MgZr2Rh(110) (P4mm, #99), 6.8 Å film by r2SCAN -> work function 3.84 eV
BaMgSnAs2(100) (Cmc2_1, #36), 6.8 Å film by WC -> work function 3.33 eV
AgNiS2(11-20) (P6_3/mmc, #194), 5.0 Å film by HSE06 -> work function 5.34 eV
AgInSn2(110) (P4/mmm, #123), 4.7 Å film by r2SCAN -> work function 4.51 eV
TaNi2Te3, Pd_Ni (9-fold site) in a sheet, 1 in 12 by v2-sregTM (remark: doubtful: the result may have an error that comes from the set-up or the analysis) -> work function 4.67 eV
Y3Al(111) (Pm-3m, #221), 10.9 Å film by optPBE-vdW -> work function 3.61 eV
W2TiVO8(010) (Imm2, #44), 10.1 Å film by PBEsol (remark: doubtful) -> work function 4.63 eV
PdCuZnAl (P4mm), (110) surface, 12.9 Å film by r2SCAN -> work function 4.76 eV
AgPSe (Pnma), (100) surface, 12.3 Å film by PBEsol -> work function 4.55 eV
CaAuCuGe2(100) (I-4m2, #119), 4.2 Å film by HSE06 -> work function 3.69 eV
Mo2Rh2Pt5 (C2/m), (100) surface, 12.4 Å film by r2SCAN -> work function 5.03 eV
RhNi2Zn3(101) (P4/mmm, #123), 11.0 Å film by vdW-DF3-opt2 -> work function 4.70 eV
MgNbCo2, (110) film, about 9 Å thick, with Rh for the outermost Co by HSE06 -> work function 4.32 eV
RuCu5(100) (C2/m, #12), 3.8 Å film by r²SCAN+SOC -> work function 4.81 eV
TiNiCuAl(110) (F-43m, #216), 4.2 Å film by r²SCAN+rVV10 -> work function 4.53 eV
Au3Zn(11-20) (P-6m2, #187), 8.7 Å film by PBEsol -> work function 4.83 eV